DFT (r2SCAN) gives BaGa2B2O7 in Cmcm, orthorhombic a shear modulus G of 35 GPa and a Young's modulus of 93 GPa. optB86b-vdW gives Ta2Se in P4/nmm a net magnetic moment μ of 0.0 μB/atom.